formula; case; theory; remark; result
clean, distorted cubic TaN(100) surface; "Si atom (in I2Si; bonded to 2 I, and to Ta of the surface) of reacted SiI4 (split into I2Si (on Ta) and 2 × I (on Ta)), at a coverage of 0.65/nm²"; r2SCAN ΔSCF on r2SCAN+rVV10 geometries; "not checked against measurements; the thin slab distorts; the surface is metastable, as it has a lower form; the slab is probably too thin, so it may be 0.4 eV off; other products may be lower"; "Si 2p3/2 BE shift from Si with 4 bonded I neighbors in SiI4 vapor (WF of the adsorbate-free surface added) -5.89 eV; silicon 2p3/2 chemical shift (initial-state part, relative to silicon bonded to 4 I in SiI4 vapour, after adding the work function of the surface without adsorbates) -3.67 eV; final-state (FS) term of the Si 2p3/2 CLS (ref. Si bound to 4 I in SiI4 gas, adsorbate-free surface WF added) -2.22 eV"
GaAs(110) with one OH on each surface Ga atom and one H on each surface As atom; "Si atom (in SiH3; bonded to 3 H, and to O of the surface) of the adsorbed product of the step O-H* + SiH3(NiPr2) → O-SiH3* + HNiPr2, at a coverage of 0.74/nm²"; PBEsol ΔSCF on r2SCAN+rVV10 geometries; "not checked against measurements; the surface is metastable, as it has a lower form; the product may have lower forms"; Si 2p3/2 BE shift from the gas-phase SiH3(NiPr2) value for Si with bonds to 3 H and N -0.67 eV
clean (0001) face of Al2O3 in the alpha phase; "Si atom (in Cl3Si; bonded to 3 Cl) of the adsorbed product of the step SiCl3* → SiCl2* + Cl* (earlier: Si2Cl6 dissociates at its bond to SiCl3; SiCl3 = trichlorosilyl), at a coverage of 0.73/nm²"; PBEsol ΔSCF on r2SCAN+rVV10 geometries; "not checked against measurements; the product may have lower forms"; chemical shift ΔEb of the silicon 2p3/2 binding energy relative to silicon bonded to 3 chlorine atoms and to silicon in Si2Cl6 vapour -1.90 eV
(2×1)-reconstructed Si0.5Ge0.5(100) with each dimer atom capped by a single H; "Si atom (in Cl5Si2; bonded to 2 Cl and Si, and to Si of the surface) of the adsorbed product of the step Si-H* + Si2Cl6 → Si-Si(SiCl3)Cl2* + HCl (SiCl3 = trichlorosilyl), at a coverage of 0.82/nm²"; r2SCAN ΔSCF on r2SCAN+rVV10 geometries; "not checked against measurements; one random arrangement of the alloy; the product may have lower forms"; "chemical shift ΔEb of the silicon 2p3/2 binding energy relative to silicon bonded to 3 chlorine atoms and to silicon in Si2Cl6 vapour -2.94 eV; Si 2p3/2 BE shift due to initial-state effects (ref. Si bound to 3 Cl and Si in Si2Cl6 vapour) -1.05 eV; ΔBE_final-state(Si 2p3/2) vs. Si bonded to 3 Cl and Si in Si2Cl6(g) -1.89 eV"
Ge(100)-p(2×2) (clean, buckled dimers); "Si atom (in Cl2Si; bonded to 2 Cl, and to 2 Ge of the surface) of the adsorbed product of the step SiCl3* → SiCl2* + Cl* (earlier: Si2Cl6 dissociates at its bond to SiCl3; SiCl3 = trichlorosilyl), at a coverage of 0.78/nm²"; PBEsol ΔSCF on r2SCAN+rVV10 geometries; "not checked against measurements; the product may have lower forms"; chemical shift ΔEb of the silicon 2p3/2 binding energy relative to silicon bonded to 3 chlorine atoms and to silicon in Si2Cl6 vapour -3.24 eV
clean Ta(110); "Si atom (in ClH2Si; bonded to 2 H and Cl, and to 3 Ta of the surface) of the adsorbed product of the step SiH2Cl2 → SiH2Cl* + Cl*, at a coverage of 0.81/nm²"; r2SCAN ΔSCF on r2SCAN+rVV10 geometries; "not checked against measurements; the product may have lower forms"; "EB(Si 2p3/2) + Φ(adsorbate-free surface) − EB(Si 2p3/2, Si bonded to 2 H and 2 Cl in SiH2Cl2 gas) -3.88 eV; Si 2p3/2 initial-state CLS (vs. Si bonded to 2 H and 2 Cl in gas-phase SiH2Cl2, adsorbate-free surface work function added) -0.35 eV; final-state (screening) part of the Si 2p3/2 shift (relative to Si bonded to 2 H and 2 Cl in gaseous SiH2Cl2, after adding the adsorbate-free surface's work function) -3.53 eV"
clean W(110); Si atom (bonded to N and H, and to 3 W of the surface) of intact adsorbed SiH3(NiPr2), at a coverage of 0.88/nm²; r2SCAN ΔSCF on r2SCAN+rVV10 geometries; "not checked against measurements; partly dissociated, with a bond stretched by over 18%; at best metastable, as a reacted form is lower"; "ΔBE(Si 2p3/2) vs. Si bonded to 3 H and N in SiH3(NiPr2)(g) (adsorbate-free surface work function added) -1.14 eV; initial-state part of the Si 2p3/2 shift (relative to Si bonded to 3 H and N in gaseous SiH3(NiPr2), after adding the adsorbate-free surface's work function) 1.89 eV; final-state (screening) part of the Si 2p3/2 shift (relative to Si bonded to 3 H and N in gaseous SiH3(NiPr2), after adding the adsorbate-free surface's work function) -3.03 eV"
non-crystalline HfO2 carrying 6.7 OH per nm² of surface; Si atom (bonded to 3 Cl and Si, and to 2 O of the surface) of intact adsorbed Si2Cl6, at a coverage of 0.84/nm²; r2SCAN ΔSCF on r2SCAN+rVV10 geometries; "not checked against measurements; one small patch, and a learned potential made the glass; at best metastable, as a reacted form is lower"; "chemical shift ΔEb of the silicon 2p3/2 binding energy relative to silicon bonded to 3 chlorine atoms and to silicon in Si2Cl6 vapour -2.23 eV; Si 2p3/2 BE shift due to initial-state effects (ref. Si bound to 3 Cl and Si in Si2Cl6 vapour) -1.12 eV; ΔBE_final-state(Si 2p3/2) vs. Si bonded to 3 Cl and Si in Si2Cl6(g) -1.11 eV"
bare NiSi(010), in the setting Pnma, whose b is the shortest axis; Si atom (bonded to 4 I, and to Si of the surface) of intact adsorbed SiI4, coverage 0.89 per nm²; r2SCAN ΔSCF on r2SCAN+rVV10 geometries; "not checked against measurements; the thin slab distorts; the surface is metastable, as it has a lower form; partly dissociated, with a bond stretched by over 18%; at best metastable, as a reacted form is lower"; "Si 2p3/2 BE shift from Si with 4 bonded I neighbors in SiI4 vapor (WF of the adsorbate-free surface added) -3.30 eV; silicon 2p3/2 chemical shift (initial-state part, relative to silicon bonded to 4 I in SiI4 vapour, after adding the work function of the surface without adsorbates) -0.54 eV; final-state (FS) term of the Si 2p3/2 CLS (ref. Si bound to 4 I in SiI4 gas, adsorbate-free surface WF added) -2.76 eV"
adsorbate-free hexagonal La2O3(0001); "Si atom (in Cl2HSi; bonded to H and 2 Cl, and to O of the surface) of reacted SiHCl3 (split into Cl2HSi (on La and O) and Cl (on La)), at a coverage of 0.83/nm²"; r2SCAN ΔSCF on r2SCAN+rVV10 geometries; "not checked against measurements; other products may be lower; a little less sure, as it converged slowly"; "Si 2p3/2 CLS (ref. Si bonded to H and 3 Cl in SiHCl3 gas) -2.25 eV; core-hole screening (final-state) term of the Si 2p3/2 shift relative to Si bonded to H and 3 Cl in gaseous SiHCl3 -1.07 eV"
hydroxylated monoclinic ZrO2(-111), with 4.5 bridging OH per nm²; Si atom (bonded to 3 O and C) of intact adsorbed (3-aminopropyl)triethoxysilane, coverage 0.75 per nm²; HSE06 ΔSCF on r2SCAN+rVV10 geometries; "not checked against measurements; a bond of the surface opens"; core-level Si 2p3/2 binding-energy shift (relative to Si bonded to 3 O and C in gaseous APTES) 0.27 eV
(2×1)-reconstructed Si(100) surface with one Si–NH2 and one Si–H per dimer, all Si–NH2 on the same side of the row; "Si atom (in ClH2Si; bonded to 2 H and Cl, and to N of the surface) of the adsorbed product of the step N-H* + SiH2Cl2 → N-SiH2Cl* + HCl, at a coverage of 0.85/nm²"; PBEsol ΔSCF on r2SCAN+rVV10 geometries; "not checked against measurements; the product may have lower forms"; ΔBE(Si 2p3/2) vs. Si bonded to 2 H and 2 Cl in SiH2Cl2(g) -2.91 eV
gaseous silicon dichloride (SiCl2); Si atom (bonded to 2 Cl), single molecule in vacuum; all-electron r2SCAN ΔSCF on r2SCAN+rVV10 geometries; -; Si 2p3/2 chemical shift referenced to the silicon atom bonded to 4 H in the free SiH4 molecule 1.93 eV
dehydrated a-SiO2 (strained, exposed Si sites, 1.4 free OH nm⁻²); Si atom (bonded to 2 H and 2 N) of intact adsorbed SiH2(NHtBu)2, at a coverage of 0.69/nm²; r2SCAN ΔSCF on r2SCAN+rVV10 geometries; "not checked against measurements; one small patch, and a learned potential made the glass; the surface is metastable, as it has a lower form"; "core-level Si 2p3/2 binding-energy shift (relative to Si bonded to 2 H and 2 N in gaseous SiH2(NHtBu)2) 1.54 eV; initial-state part of the Si 2p3/2 shift (relative to Si bonded to 2 H and 2 N in gaseous SiH2(NHtBu)2) 2.30 eV; final-state (screening) part of the Si 2p3/2 shift (relative to Si bonded to 2 H and 2 N in gaseous SiH2(NHtBu)2) -0.76 eV"
clean Cu(111); Si atom (bonded to 3 O and C) of intact adsorbed SiMe(OMe)3, at a coverage of 1.14/nm²; PBEsol ΔSCF on r2SCAN+rVV10 geometries; "not checked against measurements; the hole is probably overscreened in this small cell"; core-level Si 2p3/2 binding-energy shift (relative to Si bonded to 3 O and C in gaseous SiMe(OMe)3, after adding the adsorbate-free surface's work function) 0.18 eV